DFT results

γ-molybdenum monocarbide (P-6m2, hexagonal) by SCAN -> density of states within about 0.4 eV of the Fermi level 0.211 states/eV per atom
NiPtSb2 (P-3m1, trigonal) by LDA (VWN) -> density of states within about 0.4 eV of the Fermi level 0.539 states/eV per atom